Simulation summary

HSE06 hybrid DFT predicts that the Ge_Mg defect in rock-salt MgO (with the pure elements as reservoirs) (remark: not checked against measurements) has an E_form (E_F at midgap) of 4.31 eV, a favoured charge state with the Fermi energy at the middle of the band gap of 2 e, a defect formation energy of the +2 charge state for E_F at the valence band edge of -2.23 eV and a defect formation energy of the 0 charge state for E_F at the valence band edge of 5.88 eV.

rev-vdW-DF2 gives a single-atom Ti adsorbate on free-standing penta-PdS2 monolayer (remark: such values missed their lab check) a (+1/0) level relative to the valence band maximum of -0.91 eV, a (+1/0) level's depth below the conduction band minimum of 2.21 eV, a vacuum-referenced (+1/0) charge transition level of -6.69 eV, a (0/−1) level relative to the valence band maximum of 1.15 eV, a (0/−1) level's depth below the conduction band minimum of 0.15 eV and a vacuum-referenced (0/-1) charge transition level of -4.63 eV.

LAK on r2SCAN geometries gives an O atom (bonded to 2 Ga and 1 Zn; 3.31 Å from the defect) at an O vacancy holding two H (charge +2; as one H on metal and a hydroxyl; the missing O was bonded to 1 Ga and 3 Zn; nearest metals Ga at 1.7 Å, Zn at 2.1 Å, Zn at 2.2 Å, Zn at 2.7 Å and Ga at 3.0 Å) in amorphous In-Ga-Zn oxide (In:Ga:Zn = 1:3:2) (remark: such values missed their lab check; a learned potential made the glass; includes a lasting rearrangement of the glass) a ¹⁷O C_Q of 5.74 MHz.

r2SCAN+rVV10 gives a full inhibitor layer of (dimethylamino)trimethylsilane (bound by SiMe3(NMe2) + H* → SiC3H9* + C2H7N) on a-Si2N2O (NH2: 1.7 nm⁻², OH: 3.4 nm⁻², NH: 3.4 nm⁻²) (1.18 nm² cell, 2.5 molecules per nm²) (remark: one patch of a glass that a learned potential made; the slab has a lower form) a mean d(Si-O) of the bonds to the surface of 1.66 Å, a mean Bader charge of the largest adsorbed fragment of a molecule of 0.85 e and a Δμ_z of the cell relative to the uninhibited surface, with z along the outward normal and positive meaning positive end outward of 0.39 e Å.

RPBE//r2SCAN+rVV10 predicts that the etch step (*Si)Si(OH)3 + H2O(g) + NH3(g) → *SiH + NH3(g) + Si(OH)4(g) (H2O breaking the last Si-Si back bond, with NH3 as the proton's relay; once the site has reacted with 2 H2O) on Si(111), with one H on each top Si atom (1.15 nm² cell) (remark: not checked against measurements; may include the relief of strain in an etched pit) has an energy of the separated products relative to the separated reactants of -1.84 eV, a reaction energy from separated reactants to adsorbed products of -1.57 eV and an energy change on desorption of both gaseous product molecules of -0.27 eV.

HSE06-D3(BJ)//r2SCAN+rVV10 gives the reaction O-[C3H9Si]* + HfCl4 → O-HfCl3* + [C3H9Si]Cl at a full inhibitor layer of (dimethylamino)trimethylsilane (bound by SiMe3(NMe2) + H* → SiC3H9* + C2H7N; 2.7 per nm²), less one molecule per cell, on native oxide of tungsten, modeled as amorphous WO3 with 4.1 OH per nm² (1.46 nm² cell) (remark: not checked against measurements; one patch of a glass that a learned potential made) a transition-state level, with the zero of energy at the separated reactants of 1.00 eV, an activation barrier relative to the adsorbed state of 2.29 eV, a ΔE_r for forming the adsorbed products from the non-interacting reactants of -0.83 eV and an energy of the separated products relative to the separated reactants of -0.19 eV.

r2SCAN ΔSCF predicts that an O atom (neighbours Ga at 1.83 Å (which has 4 O), Ga at 1.85 Å (4 O), In at 2.18 Å (5 O), In at 2.40 Å (6 O); 2.96 Å from the defect) at interstitial H (charge -1; as H on metal; nearest metals Ga at 1.6 Å, In at 2.9 Å, Zn at 2.9 Å, In at 3.1 Å and Zn at 3.1 Å) in amorphous InGaZnO4 of low density (4.75 g/cm³) (remark: not checked against measurements; a learned potential made the glass; the structure isn't a minimum in HSE06; usually not the lowest form at this charge; includes a lasting rearrangement of the glass; without the cell's charged background, about 0.2 eV higher per unit of positive charge) has an O 1s core-level shift (CLS) from the mean O binding energy in the pristine film of -0.01 eV.

DFT (PBEsol) predicts that C-for-Si substitution at the (110) twin interface in MnP-type NiSi (one solute atom per 0.68 nm²) (remark: not checked against measurements; the fracture surfaces are metastable) has a change in Griffith work of interfacial separation per solute atom (Rice-Wang, negative if embrittling), solute kept at the site where cleavage finds it of -0.45 eV.

B2GP-PLYP-D3(BJ)//ωB97X-D3(BJ) predicts that Cl⁺ fragment ion production via e⁻ + YCl3(AsH3) → YCl2(AsH3) + Cl⁺ + 2e⁻ in the gas phase (remark: not checked against measurements) has a thermochemical onset at 0 K of 18.62 eV.

r2SCAN-D4//ωB97X-D3(BJ) predicts that H⁺ fragment ion production via e⁻ + CoH(CO) → Co(CO) + H⁺ + 2e⁻ in the gas phase (remark: not checked against measurements) has a thermochemical onset at 0 K of 16.57 eV.

r2SCAN meta-GGA predicts that the As_i defect in zinc-blende GaP (space group F-43m, no. 216) (remark: the guest may have taken a host atom's site) has a Q_Bader(As), q = +2 of -0.60 e and a Q_Bader(As), q = +1 of -0.60 e.

PBE0-D3(BJ) predicts that the gas-phase reaction La(iBu)3 → LaH(iBu)2 + Me2C=CH2 (remark: not checked against measurements; the saddle lies below the separated products) has a single-step barrier height in enthalpy at 298 K of 72.9 kJ mol⁻¹ and a ΔS‡ (298 K, 1 bar), one step of 6 J/(mol K).

DFT (PBEsol) gives Al randomly substituted for Au in Al2Au (space group Fm-3m, no. 225) (5.8 per 100 lattice sites, or 17% of the Au sites) a typical d_NN(Au–Au) of 4.24 Å, a typical separation of Au from its nearest Al neighbour of 2.58 Å and a typical d_NN(Al–Al) of 2.67 Å.

RPBE on rescaled rev-vdW-DF2 geometries predicts that sulfur incorporated substitutionally at one lattice site 5.2 Å into ferromagnetic nickel from its (100) surface (remark: the same calculation in rev-vdW-DF2 missed its lab check on pure metals) has a substitutional formation energy (S from H2S(g) − H2(g), Ni to ferromagnetic solid Ni) of 0.91 eV.

r2SCAN+rVV10//rev-vdW-DF2 gives the reaction Al(N(CH3)2)3Cl* → Al(N(CH3)2)2Cl* + N(CH3)2* on Al-terminated θ-CuAl2(001) (remark: the same calculation in rev-vdW-DF2 missed its lab check) an intrinsic activation energy of the surface step, from the adsorbed reactant of 0.61 eV.

transition-state theory on r2SCAN+rVV10 predicts that the reaction Ru(tmm)(CO)3 → Ru(tmm)(CO)2* + CO* (Ru(tmm)(CO)3 = tricarbonyl(trimethylenemethane)ruthenium) at a full inhibitor layer of 3-hexyne (bound by hexyne → C6H9* + ½ H2; 3.4 per nm²) on pristine W(110) (1.48 nm² cell, gas at 10 Pa) (remark: not checked against measurements; a higher saddle may lie on the way; with estimated vibrations) has a log10 of net reaction events per site per second at 150 °C, disregarding competing reactions of -29.2, a log10 of net reaction events per site per second at 250 °C, disregarding competing reactions of -24.2 and a log10 of net reaction events per site per second at 350 °C, disregarding competing reactions of -20.8.